{"formula": "bixbyite In2O3", "sg": "Ia-3", "case": "Al on In's site next to N on O's site, charge +2, spin 1/2, on the In site with 6 O at a mean 2.19 Å, about C1 symmetry, nucleus: In with 5 O at 2.16 to 2.19 Å and 1 N at 2.53 Å, 2.53 Å from the atom with the most spin", "xc": "DFT-HSE06", "remark": "the isotropic part lacks core polarization", "principal ¹¹⁵In hyperfine value (smallest in size) [MHz]": -71.4, "principal ¹¹⁵In hyperfine value (middle in size) [MHz]": -73.6, "principal ¹¹⁵In hyperfine value (largest in size) [MHz]": -78.3}
{"formula": "indium phosphide (InP)", "case": "N-vacancy pair (N_P–Vac_P), charge 0, spin 1/2, about C1 symmetry, nucleus: In with 1 N at 2.25 Å and 2 P at 2.64 Å, with the most spin", "xc": "DFT-HSE06", "remark": "this charge is never the stable one; the isotropic part lacks core polarization", "principal ¹¹⁵In hyperfine value (smallest in size) [MHz]": 3415, "principal ¹¹⁵In hyperfine value (middle in size) [MHz]": 3426, "principal ¹¹⁵In hyperfine value (largest in size) [MHz]": 3667}